Calculated properties

alpha-gallium mononitride, Ca_Ga–F_i complex, charge -2, atom: N with 3 Ga at 1.86 to 1.92 Å and 1 Ca at 2.29 Å, 2.3 Å from the defect; HSE06 ΔSCF on r²SCAN geometries (remark: such values missed their lab check); ΔE_B(N 1s) relative to the perfect crystal -2.00 eV
clean amorphous InGaZnO4, N atom (bonded to 2 C and Hf, and to Zn of the surface) of intact adsorbed HfCp(NMe2)3, θ = 0.86 nm⁻²; HSE06 ΔSCF on r²SCAN+rVV10 geometries (remark: not checked against measurements; one small patch, and a learned potential made the glass); nitrogen 1s core-electron binding-energy shift relative to N bonded to 2 C and Hf in gaseous HfCp(NMe2)3, averaged over 3 such atoms 1.50 eV
h-BN (P63/mmc), C on B's site next to N on B's site, at the measured lattice, charge -1, atom: N with 1 C at 1.28 Å and 1 B at 1.44 Å, 1.3 Å from the defect; PBEsol ΔSCF on r²SCAN geometries (remark: such values missed their lab check); ΔE_B(N 1s) relative to the perfect crystal -2.20 eV
α-cristobalite SiO2(101) with 2.4 OSiMe3 and 2.4 OH per nm², N atom (in a molecule with no bond to the surface; bonded to 2 C and Zr; one of 4 alike) of intact adsorbed Zr(NMe2)4, coverage 0.61 per nm²; HSE06 ΔSCF on r²SCAN+rVV10 geometries (remark: not checked against measurements; one of several forms of this termination); N 1s core-level shift relative to N bonded to 2 C and Zr in gas-phase Zr(NMe2)4 -0.81 eV
alpha-aluminum(III) oxide, N_O–Y_Al complex, charge +1, atom: N with 1 O at 1.57 Å, 3 Al at 1.89 to 1.94 Å and 1 Y at 2.19 Å, part of the defect; PBEsol ΔSCF on r²SCAN geometries (remark: such values missed their lab check); N 1s XPS chemical shift vs. N on the O site (q = -1) 4.45 eV
hydroxylated (010) surface of β-Ga2O3 with OH densities of 5.8 nm⁻² (terminal) and 5.8 nm⁻² (bridging), N atom (in H3N2; bonded to 2 H and N; accepting an H bond from O, donating an H bond to O) of the adsorbed product of the step OH* + N2H4 → NHNH2* + H2O, θ = 0.73 nm⁻²; PBEsol ΔSCF on r²SCAN+rVV10 geometries (remark: not checked against measurements; the product may have lower forms); N 1s core-level shift with respect to N bound to 2 H and another N in gaseous N2H4 -1.28 eV
SiO2/Si3N4 interface, N atom (bonded to 3 Si at 1.71 to 1.76 Å; 6.6 Å from the defect's centre; 2.9 Å into the amorphous Si3N4 from the interface) at interstitial O (charge -2; 0.8 Å into the amorphous SiO2 from the interface) in a stack; PBEsol ΔSCF on HSE06 geometries (remark: atoms' shifts narrowly missed their lab check; one small model of the interface; atoms move off their sites; not converged with the cell's size); XPS binding-energy shift of N 1s from the same atom's defect-free value -0.68 eV; initial-state contribution to the N 1s core-level shift relative to the same atom without the defect -0.71 eV
OH-terminated m-ZrO2(-111) (4.5 bridging OH nm⁻²), N atom (bonded to 2 C and Zr; one of 2 alike) of intact adsorbed Zr(NEtMe)4, θ = 0.75 nm⁻²; PBEsol ΔSCF on r²SCAN+rVV10 geometries (remark: not checked against measurements; a bond of the surface opens); shift in nitrogen 1s binding energy from that of nitrogen bonded to 2 C and Zr in gaseous tetrakis(ethylmethylamino)zirconium -0.50 eV
hydroxylated (0001) surface of hexagonal La2O3 with 10.0 OH groups per nm², N atom (in C9H17N2Zr; bonded to 2 C and Zr; accepting an H bond from O; one of 2 alike) of the adsorbed product of the step O-H* + ZrCp(NMe2)3 → O-Zr(C5H5)(NMe2)2* + HNMe2, θ = 0.83 nm⁻²; r²SCAN ΔSCF on r²SCAN+rVV10 geometries (remark: not checked against measurements; one of several forms of this termination; the surface is metastable, as it has a lower form; the product may have lower forms; a little less sure, as it converged slowly); N 1s core-level binding-energy shift relative to N bonded to 2 C and Zr in gaseous ZrCp(NMe2)3, averaged over 3 such atoms -1.71 eV; final-state (screening) part of the N 1s shift (relative to N bonded to 2 C and Zr in gaseous ZrCp(NMe2)3, a mean over 3 such atoms) -0.81 eV
clean (0001) surface of ruthenium, N atom (bonded to 2 C and W, and to Ru of the surface) of intact adsorbed W(NtBu)2(NMe2)2, θ = 0.63 nm⁻²; RPBE ΔSCF on r²SCAN+rVV10 geometries (remark: not checked against measurements; partly dissociated, with a bond stretched by over 18%; at best metastable, as a reacted form is lower); core-level N 1s binding-energy shift (relative to N bonded to 2 C and W in gaseous W(NtBu)2(NMe2)2, after adding the adsorbate-free surface's work function) -0.32 eV
Al0.25Ga0.75N/Si3N4 heterostructure formed on the polar surfaces of Al0.25Ga0.75N, N atom (bonded to 3 Si at 1.74 to 1.79 Å; 3.6 Å from the defect's centre; 3.6 Å into the amorphous Si3N4 from the interface at the metal face (0001) of Al0.25Ga0.75N) at an N vacancy (charge +1; 5.3 Å into the amorphous Si3N4 from the interface at the N face (000-1) of Al0.25Ga0.75N) in a stack; PBEsol ΔSCF on HSE06 geometries (remark: atoms' shifts narrowly missed their lab check; one small model of the interface; includes a wider rearrangement of the stack); XPS binding-energy shift of N 1s from the same atom's defect-free value 0.10 eV; initial-state contribution to the N 1s core-level shift relative to the same atom without the defect 0.02 eV; final-state relaxation contribution to the N 1s BE shift vs. the same atom with no defect 0.08 eV
wurtzite aluminium nitride (P63mc), Be_Al–H_i complex, charge 0, atom: N with 1 Be at 1.72 Å and 3 Al at 1.89 Å, 1.7 Å from the defect; HSE06 ΔSCF on r²SCAN geometries (remark: such values missed their lab check); ΔE_B(N 1s) relative to the perfect crystal -0.20 eV
HfO2(-111) (monoclinic, clean surface), N atom (in C2H6N; bonded to 2 C, and to Hf of the surface) of the adsorbed product of the step HfCp(NMe2)3 → Hf(C5H5)(NMe2)2* + NMe2*, θ = 0.76 nm⁻²; HSE06 ΔSCF on r²SCAN+rVV10 geometries (remark: not checked against measurements; the product may have lower forms); nitrogen 1s core-electron binding-energy shift relative to N bonded to 2 C and Hf in gaseous HfCp(NMe2)3, averaged over 3 such atoms -0.74 eV
hydroxylated anatase TiO2(001), with 4.7 terminal OH per nm², N atom (in C11H24N3Zr; bonded to H, 2 C and Zr) of reacted ZrCp(NMe2)3 (turned into C11H24N3Zr (with H from the slab, on O)), coverage 0.78 per nm²; PBEsol ΔSCF on r²SCAN+rVV10 geometries (remark: not checked against measurements; the real surface's full reconstruction is left out; other products may be lower); N 1s core-level binding-energy shift relative to N bonded to 2 C and Zr in gaseous ZrCp(NMe2)3, averaged over 3 such atoms 2.11 eV
bare Si(100) in the p(2×2) buckled-dimer reconstruction, N atom (in C4H10N; bonded to 2 C, and to Si of the surface) of reacted Ta(NtBu)(NEt2)3 (split into C12H29N3Ta (on Si) and C4H10N (on Si)), θ = 0.42 nm⁻²; HSE06 ΔSCF on r²SCAN+rVV10 geometries (remark: not checked against measurements; other products may be lower); core-level N 1s binding-energy shift relative to N bonded to 2 C and Ta in gaseous Ta(NtBu)(NEt2)3 -0.18 eV
GaN/Si3N4 heterostructure formed on the polar surfaces of GaN, N atom (bonded to 4 Si at 1.86 to 1.95 Å; 3.2 Å from the defect's centre; 3.8 Å into the amorphous Si3N4 from the interface at the Ga face (0001) of GaN) at an N vacancy (charge +1; 5.3 Å into the amorphous Si3N4 from the interface at the N face (000-1) of GaN) in a stack; PBEsol ΔSCF on HSE06 geometries (remark: atoms' shifts narrowly missed their lab check; one small model of the interface; includes a wider rearrangement of the stack; atoms move off their sites; a bond of the stack has broken; includes this model's interface dipole); N 1s binding energy shift referenced to the average in the interior of defect-free GaN 1.44 eV; nitrogen 1s chemical shift excluding final-state screening, referred to the average photoemission line inside the GaN without the defect 1.09 eV; contribution of final-state effects to the nitrogen 1s XPS peak shift from the mean position inside the GaN without the defect 0.35 eV